MgNb2B6 (P6/mmm, No. 191) by HSEsol → average DOS within approximately ±0.2 eV of the Fermi level 0.133 states/eV per atom, arithmetic mean of the Voigt and Reuss shear moduli 257.6 GPa, modulus of elasticity (Hill average) 585.1 GPa, single-crystal elastic constant C11 653.5 GPa, single-crystal elastic constant C12 78.29 GPa, single-crystal elastic constant C13 113.4 GPa
Ti2MnB6 (R-3m) by HSE06 → average DOS within approximately ±0.2 eV of the Fermi level 0.293 states/eV per atom, near-E_F spin polarization 78.63 %, largest atomic spin magnetic moment 3.737 μ_B
PtIr2 (P-3m1, No. 164) by PBEsol → average DOS within approximately ±0.2 eV of the Fermi level 1.157 states/eV per atom, Fermi velocity averaged over the Fermi surface 4.916 10⁵ m/s, arithmetic mean of the Voigt and Reuss shear moduli 171.3 GPa, modulus of elasticity (Hill average) 442.0 GPa, single-crystal elastic constant C11 603.8 GPa, single-crystal elastic constant C12 245.9 GPa
Zr4CuAg (P4/mmm) by HSE06 → average DOS within approximately ±0.2 eV of the Fermi level 0.492 states/eV per atom
MgMnCo4Au2N2 (I4/mmm) by HSE06 → average DOS within approximately ±0.2 eV of the Fermi level 0.256 states/eV per atom, near-E_F spin polarization -13.44 %, largest atomic spin magnetic moment 3.452 μ_B
TiVW2 (Cmmm, No. 65) by BEEF-vdW → average DOS within approximately ±0.2 eV of the Fermi level 1.250 states/eV per atom, Fermi velocity averaged over the Fermi surface 3.405 10⁵ m/s
ZrV2Ru3 (P4/mmm, No. 123) by r2SCAN → average DOS within approximately ±0.2 eV of the Fermi level 0.795 states/eV per atom, directionally averaged bare plasma frequency 3.914 eV, free-carrier plasma energy in the ab plane 4.257 eV, Drude plasma energy ħω_p along the c axis 3.118 eV, direction-averaged ρλ 12.70 10⁻¹⁶ Ω m², ab-plane ρ × λ 11.38 10⁻¹⁶ Ω m²
Ca2CuB (R3m, No. 160) by mBEEF → average DOS within approximately ±0.2 eV of the Fermi level 0.641 states/eV per atom
In5PAs2Sb2 (C2/m, No. 12), strained +6.75% in shear between [001] and [010] by HISS → average DOS within approximately ±0.2 eV of the Fermi level 0.335 states/eV per atom, strain energy E_s 8.474 meV per atom, shear stress 1.552 GPa
LaY3Sb2Se2 (Pm, No. 6) by vdW-DF-cx → average DOS within approximately ±0.2 eV of the Fermi level 0.406 states/eV per atom
SrPd2Si2 (I4/mmm) by TPSS → average DOS within approximately ±0.2 eV of the Fermi level 0.577 states/eV per atom
tantalum trialuminide (P4/mmm, No. 123) by LDA (remark: doubtful) → average DOS within approximately ±0.2 eV of the Fermi level 0.384 states/eV per atom
PtZn2Cu (Cmmm, No. 65) by HSE06 → average DOS within approximately ±0.2 eV of the Fermi level 0.271 states/eV per atom, Fermi velocity averaged over the Fermi surface 9.511 10⁵ m/s, arithmetic mean of the Voigt and Reuss shear moduli 49.64 GPa, modulus of elasticity (Hill average) 133.9 GPa, Voigt-Reuss-Hill Poisson ratio ν_VRH 0.348, longitudinal wave velocity of the polycrystalline aggregate 4.271 km/s
1T-vanadium(IV) selenide (P-3m1, No. 164), strained +1.5% in shear between [1-100] and [11-20] by r2SCAN+D3(BJ) → average DOS within approximately ±0.2 eV of the Fermi level 0.453 states/eV per atom, Fermi velocity averaged over the Fermi surface 2.112 10⁵ m/s, near-E_F spin polarization 80.70 %, largest atomic spin magnetic moment 1.307 μ_B, strain energy E_s -0.546 meV per atom, shear stress 0.006 GPa
Sr6AlFeO2 (Fm-3m, No. 225) by PBEsol → average DOS within approximately ±0.2 eV of the Fermi level 1.120 states/eV per atom, near-E_F spin polarization -61.26 %, largest atomic spin magnetic moment 2.760 μ_B
NbCoMo4 (Cmm2), +0.8% biaxial strain in the (001) plane by rVV10 → average DOS within approximately ±0.2 eV of the Fermi level 0.780 states/eV per atom
Zr3NbN2 (Amm2, No. 38) by PBEsol → average DOS within approximately ±0.2 eV of the Fermi level 0.423 states/eV per atom, directionally averaged bare plasma frequency 3.773 eV, direction-averaged ρλ 16.55 10⁻¹⁶ Ω m²
NiLi7 (Fm-3m, No. 225) by PBEsol → average DOS within approximately ±0.2 eV of the Fermi level 0.435 states/eV per atom, arithmetic mean of the Voigt and Reuss shear moduli 9.16 GPa, modulus of elasticity (Hill average) 24.19 GPa, single-crystal elastic constant C11 27.54 GPa, single-crystal elastic constant C12 19.79 GPa, single-crystal elastic constant C44 16.10 GPa
TiMo2 (Fd-3m, No. 227) by WC → average DOS within approximately ±0.2 eV of the Fermi level 0.586 states/eV per atom
ZrPtIn (P63/mmc, No. 194) by r2SCAN+rVV10 → average DOS within approximately ±0.2 eV of the Fermi level 0.427 states/eV per atom
rutile vanadium(IV) oxide, at 2.5 GPa by PBEsol → average DOS within approximately ±0.2 eV of the Fermi level 0.499 states/eV per atom, near-E_F spin polarization 79.13 %, largest atomic spin magnetic moment 0.852 μ_B
LaHfCu2 (P4/mmm, No. 123), lattice fixed to that of LaHfRh2 by PBEsol → average DOS within approximately ±0.2 eV of the Fermi level 1.061 states/eV per atom, Fermi velocity averaged over the Fermi surface 3.605 10⁵ m/s, directionally averaged bare plasma frequency 5.334 eV, free-carrier plasma energy in the ab plane 5.486 eV, Drude plasma energy ħω_p along the c axis 5.016 eV, direction-averaged ρλ 8.653 10⁻¹⁶ Ω m²
Ta2V3Cr (R-3m, No. 166) by PBEsol → average DOS within approximately ±0.2 eV of the Fermi level 0.683 states/eV per atom, arithmetic mean of the Voigt and Reuss shear moduli 83.01 GPa, modulus of elasticity (Hill average) 221.9 GPa, single-crystal elastic constant C11 332.3 GPa, single-crystal elastic constant C12 161.3 GPa, single-crystal elastic constant C13 178.8 GPa
Ba2CdCu (R3m, No. 160), lattice fixed to that of Ba2AgCu by TPSS → average DOS within approximately ±0.2 eV of the Fermi level 0.863 states/eV per atom, Fermi velocity averaged over the Fermi surface 3.857 10⁵ m/s